Simulation summary

r2SCAN run on Ta4N5 (No. 87), Na dissolved, Δμi ≤ 0 and vacancy E_f ≥ 0 as the only bounds on the rich limits, no limits from other compounds (remark: not checked against measurements; this route is in doubt) finished: equilibrium Ea for interstitial diffusion from the ground-state site, Ta-rich = 5.35 eV, equilibrium Ea for interstitial diffusion from the ground-state site, N-rich = 6.29 eV
r2SCAN run on V2N (P-31m), dissolved Na, rich limits set by the pure elements or spontaneous vacancies, ignoring other compounds (remark: not checked against measurements) finished: equilibrium Ea for interstitial diffusion from the ground-state site, V-rich = 4.73 eV, equilibrium Ea for interstitial diffusion from the ground-state site, N-rich = 6.37 eV